First-principles data

compound, symmetry, case, theory, remark, result
In5GaP3As3, Pmm2, "neutral Ga interstitial, 24-atom cell, from the pure elements", HSE06, doubtful: it includes the strain energy of another functional's geometry, energy of formation 2.88 eV
Ni₃Cu₂Al₃, P1̄, -, EAM (force field), without LO-TO splitting, highest phonon wavenumber at q = 0 (without LO–TO splitting) 317 cm⁻¹
CaCu₂Sb₂O₄Se₂, C2/m, "Bi atom occupying a Sb lattice site (Bi_Sb), sublattice concentration 1/8", HISS, -, "near-Fermi-level density of states (DOS, window half-width ≈ 0.4 eV) 0.245 states/eV per atom"
Ru₅Pt₇, Cm, "neutral Pt vacancy (V_Pt) (site 1 of 7), supercell size: 36 atoms", r²SCAN, -, average nearest-neighbor outward relaxation at the defect site -0.053 angstrom; largest host-atom relaxation distance 0.124 angstrom
Ni₂Ge₃O₈(100) surface, C2/m, 9.4-Å-thick slab, PBEsol, -, maximum local spin moment 1.560 μ_B
Al₄PAsSb₂(010) surface, Cm, 6.2-Å-thick slab, HSE06, -, surface formation energy 0.74 J/m²
Np₂Ni₂In(100) surface, P4/mbm, 3.5-Å-thick slab, PBEsol, not the ground state, surface formation energy 1.64 J/m²
Y₆Ga₂Al, P6̄2m, "neutral Y vacancy (V_Y) (12-fold site), supercell size: 27 atoms", SOGGA, -, "near-Fermi-level density of states (DOS, window half-width ≈ 0.4 eV) 1.262 states/eV per atom"
CoPt₅Ni₄, P4/mmm, -, SevenNet-0 (machine-learned potential), -, compression modulus 246 GPa
Mn₂Ga₃(100) surface, P4/m, 9.0-Å-thick slab, PBEsol, -, surface formation energy 1.52 J/m²
Cs₂CdTiO₄, I4̄, -, HSE06, -, lattice parameter a 6.190 angstrom; cell length c 8.617 angstrom; calculated density 4.929 g/cm^3; nearest-neighbor distance averaged over all atoms 2.180 angstrom; average distance d_avg from Cs to the 4 nearest atoms 3.085 angstrom
VMoO₅ (vanadyl molybdate), P4/n, "Sb atom occupying a Mo lattice site (Sb_Mo), sublattice concentration 1/4", PBEsol+DMFT, -, maximum PM-phase persistent d-shell moment 0.667 μ_B; largest instantaneous d-shell moment m_inst 1.562 μ_B
ScNb₂B₆, P6/mmm, -, LDA, -, "near-Fermi-level density of states (DOS, window half-width ≈ 0.2 eV) 0.221 states/eV per atom"
Ba₃Au₂In₇, R3̄m, "Ga atom occupying an Au lattice site (Ga_Au), doped with 16.7% gallium", r²SCAN+D3(BJ)-ATM+SOC, -, "near-Fermi-level density of states (DOS, window half-width ≈ 0.4 eV) 0.433 states/eV per atom"
Cu₂HgSiS₂Te₂, Fmm2, -, PBEsol, -, mean atomic volume 23.0 Å³ per atom
TiW₂AgAl₅(010) surface, Fmm2, 6.7-Å-thick slab, PBEsol+DMFT, -, theoretical E_gap 0.00 eV
Ta2Si3C5, Cm, -, r²SCAN+rVV10, -, theoretical E_gap 0.00 eV
RuCo6Cu5, Pm, "neutral Cu vacancy (next to 4 Co and 8 Cu), 48-atom cell, from the pure elements", PET-OMat-S (machine-learned potential), -, energy of formation 1.19 eV
MgZr₃N, Pm3̄m, "neutral N vacancy (V_N), supercell size: 35 atoms", r²SCAN, -, average nearest-neighbor outward relaxation at the defect site -0.009 angstrom; largest host-atom relaxation distance 0.031 angstrom
Ba2Sr2P2O, I4/mmm, "(100) surface, 12.1 Å film", HSE06, doubtful: it includes the strain energy of another functional's geometry, surface formation energy 0.80 J/m²
Gd₂Tl, P6₃/mmc, -, PBEsol, -, theoretical E_gap 0.00 eV
SrPd₄In, F4̄3m, "Co atom occupying a Pd lattice site (Co_Pd), sublattice concentration 1/16", HSE06, -, "near-Fermi-level density of states (DOS, window half-width ≈ 0.4 eV) 0.276 states/eV per atom; degree of spin polarisation around E_F -8.50 %; net spin magnetisation per cell 2.195 μ_B; maximum local spin moment 2.079 μ_B"
La2HfO5, Cmcm, "neutral La-on-Hf antisite, 48-atom cell, from the pure elements", SevenNet-l3i5 (machine-learned potential), -, energy of formation 2.48 eV
MgSc₂Mn(110) surface, P4/mmm, 6.7-Å-thick slab, PBEsol, -, "near-Fermi-level density of states (DOS, window half-width ≈ 0.2 eV) 1.187 states/eV per atom; degree of spin polarisation around E_F -34.02 %; maximum local spin moment 2.593 μ_B"
Y₃Sc₄InN₈, P4̄m2, "neutral Sc vacancy (V_Sc) (site 1 of 3), relative to the pure elements, supercell of 32 atoms", PBEsol, doubtful, energy of formation 9.20 eV
ReB2-type RuB2, P63/mmc, "(10-10) surface, 7.5 Å film", r²SCAN+rVV10, -, WF 5.01 eV
Pt₅Se₉Te, Cm, "two-dimensional structure, 2 ML", rVV10, doubtful, ionization energy 5.15 eV
BaRh₄O₈, R3̄m, -, PBEsol, -, theoretical widest band gap in the vicinity of the Fermi level 1.536 eV; theoretical HOMO-LUMO energy gap ΔE_HL 0.000 eV
MgPt₄Zn₃, I4/mmm, -, r²SCAN, -, lattice parameter a 4.073 angstrom; cell length c 13.92 angstrom
Sn3Se4, R-3m, "neutral O interstitial, 28-atom cell", optPBE-vdW, -, "near-Fermi-level density of states (DOS, window half-width ≈ 0.4 eV) 0.383 states/eV per atom"
CsAuC₂(110) surface, P4/mmm, 16.7-Å-thick slab, r²SCAN, -, theoretical E_gap 1.91 eV
Pb₅CdS₆, C2/m, -, PBEsol, -, theoretical E_gap 0.66 eV